At the DFT (PBEsol) level, Ga2ZnPo4 (Fmm2) shows a theoretical electronic band gap of 0.00 eV.

According to DFT (PBEsol), Ni9Co2Mn (P4/mmm) has a theoretical electronic band gap of 0.00 eV.

At the HSE06 hybrid DFT level, Zn2Mg4Ba3Sb6 (P31m) (-2.4% uniaxial strain along [11-20], other dimensions held) shows a theoretical electronic band gap of 0.99 eV.

According to HSE06 hybrid DFT, Al2GaTl2N5 (I-4m2) has a theoretical electronic band gap of 0.70 eV.

According to GLLB-SC, Al3InP4 (Amm2) (on the lattice of GaAl3P4) has a theoretical electronic band gap of 2.27 eV.

At the HSE06 hybrid DFT level, GaIn5S8 (I-4) shows a theoretical electronic band gap of 0.00 eV.

At the HSE06 hybrid DFT level, Ni12Fe3Mn (P4/mmm) (+1% uniaxial strain along [110], other dimensions held) shows a theoretical electronic band gap of 0.00 eV.

At the r2SCAN meta-GGA level, WSiSe (P4/nmm) shows a theoretical electronic band gap of 0.00 eV.

At the HSE06 hybrid DFT level, L12 AgPt3 (Pm-3m) (+1% uniaxial strain along [110]) shows a theoretical electronic band gap of 0.00 eV.

At the DFT (PBEsol) level, BaCa3Zn2N2As2 (Pm) shows a theoretical electronic band gap of 0.57 eV.

According to DFT (PBEsol), Cu3Ta2 (I4/mmm) has a theoretical electronic band gap of 0.00 eV.

At the HSE06 hybrid DFT level, Mn3Si (Pm-3n) shows a theoretical electronic band gap of 0.00 eV. Experiment gives Mn3Si (Fm-3m) a band gap of 0 eV (metallic, no gap).

According to HSEsol, BiZr6Ti (P-3) has a theoretical electronic band gap of 0.00 eV.

According to HSE06+D3(BJ), C7H5IO2 (P21) (at 1.5 GPa) has a theoretical electronic band gap of 2.89 eV.

At the HSE06 hybrid DFT level, Ag2SiS3 (Cmc21) shows a theoretical electronic band gap of 2.49 eV.

According to RS-DDH, Ga2Al2BaO7 (P63/m) (at 1.5 GPa) has a theoretical electronic band gap of 7.11 eV.

According to HSE06 hybrid DFT, RuAsSe (P21) has a theoretical electronic band gap of 1.75 eV.

According to r2SCAN meta-GGA, MnAu2F6 (C2/m) has a theoretical electronic band gap of 0.00 eV.

According to r2SCAN meta-GGA, Ag4Hg (Immm) has a theoretical electronic band gap of 0.00 eV.

At the HSE06+D3(BJ) level, DyIBr (P21/m) (on the lattice of LaIBr) (remark: doubtful) shows a theoretical electronic band gap of 0.84 eV.

According to HSE06+D3(BJ), C5H16N2O10P2 (P-1) (at 2 GPa) has a theoretical electronic band gap of 5.65 eV.

According to HSE06+D3(BJ), VW2Se4Te2 (P3m1) (remark: doubtful) has a theoretical electronic band gap of 0.43 eV.

According to GW (G₀W₀@PBE), TiSi2O6 (C2) (+3.6% uniaxial strain along [010]) has a theoretical electronic band gap of 7.24 eV.

At the HSE06+D3 level, Zr4N4BrClI2 (Aem2) shows a theoretical electronic band gap of 2.69 eV.